DFT results

compound & symmetry & theory & calculated direct band gap [eV] \\
\hline
AuAsTe & Pca21 & HSE06 & 0.92 \\
KCu3Te2 & C2/m & r2SCAN+rVV10 & 0.60 \\